Simulation summary

Within r2SCAN ΔSCF on r2SCAN+rVV10 geometries, a C atom (in a molecule with no bond to the surface; bonded to 3 H and C; one of 6 alike) of intact adsorbed Mo(NtBu)2(NMe2)2 on (0001) face of beta-Si$_{3}$N$_{4}$ bearing 6.0 NH$_{2}$ and 6.0 NH species per square nanometre (adsorption density 0.67 nm⁻²) (remark: its lab check passed, but had no case like this) is found to have a core-level C 1s binding energy (from the vacuum level of the adsorbate-free surface, calibrated to one measured line) of 289.45 eV. Within r2SCAN+rVV10, the reaction Si-CH3 + CH3OH → Si-OCH3 + CH4 of one molecule with one Si-CH3 bond in porous OSG (SiCOH) with CH3/Si = 2/3 (Si$_{27}$C$_{18}$O$_{45}$H$_{54}$ cell) (scissile bond of 1.85 Å chosen to give a low-energy product, attacked Si center bearing 3 O and 1 C, departing C bearing 3 H and 1 Si, angled 111°, 111° and 112° from that bond) (remark: this method missed its lab check on reaction energies; the glass is a bond-switching model) is found to have a reaction energy (from the free gas and the empty glass, with the by-product removed to the gas, negative if favourable) of -1.30 eV. Within DFT (r2SCAN), B3 (zinc blende) Zn$_{0.67}$Mg$_{0.33}$O with 8.33% of the anion sites substituted by S (fully relaxed, single Zn$_{32}$Mg$_{16}$O$_{44}$S$_{4}$ SQS) (remark: not checked against measurements) is found to have an energy relative to the wurtzite phase of 26.4 meV per formula unit. Ge- and Ce-codoped o-ZrO$_{2}$ (Pca2₁), Ge at 3.12% and Ce at 3.12% of the cation sublattice (at zero stress, single quasirandom Zr$_{30}$GeCeO$_{64}$ supercell without domain walls, tensor axes: 1 long axis, 3 along P (P = 0 in fluorite)) was studied in DFT-PBEsol (remark: not checked against measurements), where its elastic constant C11 equals 334 GPa, its elastic constant C22 equals 366 GPa, its elastic constant C33 equals 362 GPa, its elastic constant C23 equals 127 GPa, its elastic constant C13 equals 108 GPa and its elastic constant C12 equals 134 GPa. An O atom (bonded to 2 Ga and 2 Zn at 1.88 to 2.23 Å) in amorphous 1:2:1 indium-gallium-zinc oxide (no defects, quench #6) was studied in LAK on r2SCAN geometries (remark: such values missed their lab check; a learned potential made the glass), where its quadrupole coupling C_Q of ¹⁷O equals 3.70 MHz. A complex of a substitutional Zr impurity at the Hf site and a substitutional Ba impurity at the Hf site ($\mathrm{Zr_{Hf}}$–$\mathrm{Ba_{Hf}}$) in baddeleyite-type hafnium oxide (charge -1, spin 1/2, about C1 symmetry, nucleus: Hf with 7 O at 1.98 to 2.31 Å, 2.29 Å from the atom with the most spin) was studied in PBEsol on HSE06 geometries (remark: this charge is never the stable one), where its net spin on the atom (in its Voronoi cell) equals -0.009 electrons. Within PBEsol on r2SCAN+rVV10 geometries, an orthorhombic (Pca2_1) ZrO$_{2}$(001) ferroelectric capacitor with V-terminated VN(111) electrodes at zero bias (single-domain slab with 8 cation planes, rock-salt-structured VN strained to match it, abrupt contacts, P = 0 for cubic fluorite) (remark: the same calculation in HSE06 missed its lab check; the electrode is strained by up to 5.0%) is found to have an electron barrier (interface that the polarization points toward) of 1.30 eV. Within CCSD(T)//ωB97X-D3(BJ), the gas-phase ion-pair formation e⁻ + AsMe2(OiPr) → AsMe2⁻ + OiPr⁺ (rearranged) + e⁻ (remark: not checked against measurements) is found to have a thermochemical threshold energy at 0 K of 8.20 eV. The band of the rock of CH3 bonded to N (the highest in wavenumber of 3 such; one mode per cell) at the reacting site after the step SiMe3(NMe2) → SiMe3* + NMe2* on clean MgO(100) slab (A$_{cell}$ = 1.4 nm²) was studied in r2SCAN+rVV10 (remark: such values missed their lab check in r2SCAN+rVV10; the product may have lower forms), where its harmonic wavenumber equals 1226 cm-1 and its harmonic wavenumber with D in place of H equals 1060 cm-1. Within HSE06 on r2SCAN geometries, an In atom (bonded to 5 O; 3.76 Å from the defect) at interstitial H (charge -1; as H on metal; nearest metals In at 1.7 Å, In at 2.0 Å, In at 3.0 Å, In at 3.3 Å and In at 3.4 Å) in amorphous indium gallium oxide with an atomic In:Ga ratio of 3:1 (remark: such values missed their lab check, which had only other elements; a learned potential made the glass; usually not the lowest form at this charge) is found to have a quadrupole coupling C_Q of ¹¹⁵In of 212 MHz. An ordered monolayer of the sulfonic acid C10H5F17O3S (R-SO3H → RSO3* + ½ H2, R = 1H,1H,2H,2H-perfluorodecyl) on bare Ta(110) surface was studied in optB88-vdW on rev-vdW-DF2 geometries (remark: not checked against measurements; a small difference, which magnifies errors), where its reaction energy per added molecule (on going from 2.61 to 3.26 per nm², negative if favourable) equals -4.4 eV and its reaction energy per added molecule (on going from 3.26 to 3.72 per nm², negative if favourable) equals -3.1 eV. Within RPBE ΔSCF on r2SCAN+rVV10 geometries, a surface Co atom (bonded to 9 Co, and to Br of the adsorbate; level with the adsorbate-free surface's top heavy atom; one of 6 alike) beside intact adsorbed HfBr4 on clean Co(0001) surface (adsorption density 1.19 nm⁻²) (remark: its lab check passed, but had no case like this; about the mean of a spin-split line) is found to have a core-level Co 2p3/2 binding-energy shift (relative to the substrate's own line) of -0.21 eV. Within r2SCAN with semicore states, a Ga atom (bonded to 5 O at 1.89 to 2.08 Å) in Ga$_{2}$O$_{3}$ in the amorphous state (no defects, quench #5) (remark: such values missed their lab check; a learned potential made the glass) is found to have a quadrupole coupling C_Q of ⁷¹Ga of -17.7 MHz. The recoil ejection of CuS from the surface of initially bare Cu(111), then modified (added S: 1.5 per nm²) (kick along the outward normal to the group CuS as a whole with ligands that it shared with its neighbours, which has 9 Cu-Cu and 2 S-Cu bonds to the surface and whose Cu lies 1.60 Å below the highest atom, 0.66 nm² cell at 0 K, one trajectory after a recoil of 9.019 eV) was studied in r2SCAN molecular dynamics, where its greatest force pulling the CuS back equals 2.93 eV/Å, its rise of the CuS at the greatest force equals 1.06 Å, its angle of its flight from the normal (as the CuS comes clear) equals 8 degrees, its kinetic energy of its lateral motion (as the CuS comes clear) equals 0.02 eV, its kinetic energy of its rotation and vibration (as the CuS comes clear) equals 1.19 eV and its kinetic energy of the slab (as the CuS comes clear) equals 0.27 eV. Within r2SCAN+rVV10//rev-vdW-DF2, the reaction Al(N(CH3)2)2(dmap)* → Al(N(CH3)2)(dmap)* + N(CH3)2* on Al-terminated NiAl(100) (dmap: 1-dimethylamino-2-propoxide) (remark: this method puts whole depositions too far uphill) is found to have a reaction energy (each species adsorbed separately) of -0.54 eV. Within hybrid DFT (HSE06), a complex of a substitutional Ti impurity at the Al site and a substitutional Ca impurity at the Al site ($\mathrm{Ti_{Al}}$–$\mathrm{Ca_{Al}}$) in AlN (aluminum nitride) (charge -1, spin 1/2, about Cs symmetry, nucleus: Ca with 5 N at 2.18 to 2.93 Å, part of the defect, 3.11 Å from the atom with the most spin) (remark: the isotropic part lacks core polarization) is found to have an isotropic ⁴³Ca hyperfine coupling a of 0.17 MHz and an axial ⁴³Ca hyperfine coupling b (A∥ = a + 2b) of -0.20 MHz. Within rev-vdW-DF2, a single Pt-for-Ni substitution 1.6 Å under the mixed Ni–Si termination of NiSi(010) (axis convention b < a < c) (remark: this method missed its lab check on pure metals) is found to have a substitution energy (Pt taken from solid Pt, Ni returned to ferromagnetic solid Ni) of -0.20 eV and a segregation energy (from the like site 5.0 Å deep, negative if this site is favored) of -0.04 eV. The removal of one surface atom as ZrO2(g) on initially bare ZrN(100), after adsorbing 14.3 O per nm² (0.84 nm² cell) was studied in RPBE//r2SCAN+rVV10 (remark: not checked against measurements; a rebuilt layer, which a real surface needn't reach; an upper bound; the slab may be too thin), where its removal energy (at the easiest site found, with any ligands taken from the surface) equals 6.45 eV. Within binary-encounter-Bethe (BEB) theory on G0W0 levels//ωB97X-D3(BJ), gaseous WCl5(NHMe2) (name: pentachloro(dimethylamine)tungsten) (remark: not checked against measurements) is found to have an electron-impact ionization rate coefficient (Maxwellian electrons, kT = 2 eV) of 7.6e-16 m³/s, an electron-impact ionization rate coefficient (Maxwellian electrons, kT = 3 eV) of 6.5e-15 m³/s, an electron-impact ionization rate coefficient (Maxwellian electrons, kT = 5 eV) of 4.3e-14 m³/s and an electron-impact ionization rate coefficient (Maxwellian electrons, kT = 10 eV) of 2.2e-13 m³/s. Within PBEsol + Kubo-Greenwood, randomly placed Cu atoms on W sites in W (Im-3m) (6.0 per 100 lattice sites, atoms at rest, averaged over directions) (remark: spin-orbit coupling, which is left out, would probably raise it) is found to have a residual resistivity of 39.3 μΩ cm and a residual resistivity per defect concentration of 6.5 μΩ cm per % of sites. Within LAK ΔSCF on r2SCAN geometries, an In atom (with a share of the trapped electrons; neighbours O at 2.07, 2.19 and 2.27 Å; nearest metal In at 3.05 Å; 4.07 Å from the defect) at interstitial H (charge -1; as a hydroxyl; nearest metals In at 2.6 Å, In at 2.7 Å, In at 2.8 Å, In at 2.8 Å and In at 2.9 Å) in In$_{2}$O$_{3}$ in the amorphous state (remark: not checked against measurements; a learned potential made the glass; metals trap two of the electrons, and in HSE06 such forms are almost never as stable as charge +1; includes a lasting rearrangement of the glass; without the cell's charged background, about 0.2 eV higher per unit of positive charge) is found to have a core-level In 3d binding-energy shift (relative to its element's mean in the defect-free film) of -0.19 eV. the reaction Zr(CH3CH(CH2)CH3)CpCl2* → ZrCpCl2* + CH3CH(CH2)CH3* on Al-terminated D023-ZrAl3(110) was studied in rev-vdW-DF2 (remark: this method missed its lab check; the barrier may be too low, as DFT didn't follow the whole path), where its activation barrier from the adsorbed reactant equals 0.11 eV. Within PBE0-D3(BJ)/SMD//B3LYP-D4, the aqueous cleavage of the Si-Br bond of Si(SiH3)3-Br (a cluster model of silicon after a halogen's etch) by H3PO4 (3 further explicit waters, etchant at 1 mol/L, associative path) (remark: this method missed its lab check) is found to have a Gibbs energy of the intermediate relative to the separated reactants (adduct, 25 °C) of 12.0 kJ/mol and a Gibbs energy of the second transition state relative to the separated reactants (Si-Br breaks and H transfer, 25 °C) of 17.7 kJ/mol. Within RPBE//r2SCAN+rVV10, the reaction SnH3* + F* + H2(g) → SnH4* + HF(g) at a top Sn atom (originally bonded to 6 F) on (001) facet of SnF$_{4}$ (A = 1.65 nm² per surface cell) (remark: not checked against measurements; a state may be metastable) is found to have a reaction energy of the ligand's uptake of 0.72 eV. a single Rh impurity in phosphosilicate glass at 1 P : 8 Si (E$_{F}$ at midgap) was studied in DFT (r2SCAN) (remark: not checked against measurements; the glass is a bond-switching model), where its most stable charge state equals 0.00 e. CO adsorbed on 4H-SiC(000-1), with one H on each top C atom (coverage 1.02 per nm², intact) was studied in r2SCAN+rVV10, where its net Bader charge on the adsorbate equals -0.01 e and its vacuum level shift on adsorption equals 0.00 eV. Within DFT-PBEsol, the band of the symmetric C-H stretch of CH2 bonded to C and Ru (2 modes per cell) at the reacting site after the step O-H* + Ru(EtCp)(dmpd) → O-Ru(dmpd)* + EtCpH (dmpd = 2,4-dimethylpentadienyl) on (101) surface of α-cristobalite SiO$_{2}$ with 4.9 Q³ silanols/nm² (A$_{cell}$ = 1.6 nm²) (remark: such values missed their lab check in r2SCAN+rVV10; the product may have lower forms) is found to have a harmonic wavenumber (intensity-weighted mean) of 2994 cm-1. Within r2SCAN + harmonic transition-state theory, an O vacancy near the interface of Al2O3 on In-terminated InP(001) (0.1 Å into the amorphous Al2O3 from interface 1, the upper cation-terminated (001) face of InP against Al2O3, total charge +2, reaction: H in the O vacancy + H on a nearby anion → the vacancy + H2) (remark: one path at one site in one model; only H's modes are counted; no tunnelling; not checked against measurements) is found to have a kinetic isotope effect on the reverse rate, hydrogen over deuterium (at 125 °C) of 2.1 and a kinetic isotope effect on the reverse rate, hydrogen over deuterium (at 400 °C) of 2.0. antipolar orthorhombic (Pbca) HfO2 with Y on 3.12% of the cation sites and H on 1.56% of the anion sites (stress-free, one quasi-random Hf31YO63H cell) was studied in DFT (LDA) (remark: not checked against measurements), where its shortest edge of the pseudocubic cell equals 4.957 Å, its middle edge of the pseudocubic cell equals 5.011 Å and its longest edge of the pseudocubic cell equals 5.180 Å. Within DD-PBE0 on HSE06 geometries, Se on Si's site next to interstitial Cl in diamond cubic Si (Fd-3m) (charge 0, spin 1/2, about Cs symmetry, nucleus: Si with 3 Si at 2.33 to 2.36 Å and 1 Se at 2.46 Å, with the most spin, mean of 2 alike) (remark: probably depends on the cell's size; sensitive to the k-mesh; the isotropic part lacks core polarization) is found to have an isotropic ²⁹Si hyperfine coupling a of -4.58 MHz and an axial ²⁹Si hyperfine coupling b (A∥ = a + 2b) of -5.75 MHz. a free-standing (-111) film of 6 cation layers cut from monoclinic (P21/c) ZrO2 (bare, doped with 2 Gd for Zr and 1 O vacancy per 44 Å² cell, dopants in the second cation layer) was studied in r2SCAN+rVV10 (remark: not checked against measurements; includes a move of the O vacancy to the surface), where its shortest distance from Gd to O vacancy equals 4.60 Å. Within DFT (r2SCAN), a Ga atom (bonded to 4 O; 3.77 Å from the defect) at interstitial H (charge +1; as a hydroxyl; nearest metals In at 2.6 Å, In at 2.8 Å, In at 2.8 Å, Ga at 3.3 Å and In at 3.6 Å) in amorphous indium gallium oxide with an atomic In:Ga ratio of 2:1 (remark: not checked against measurements; a learned potential made the glass; without the cell's charged background, about 0.2 eV higher per unit of positive charge; with the core hole its sign may differ) is found to have an initial-state Ga 1s binding-energy shift (relative to its element's mean in the defect-free film) of 0.17 eV and an initial-state Ga 1s binding-energy shift (relative to the same atom without the defect) of -0.23 eV.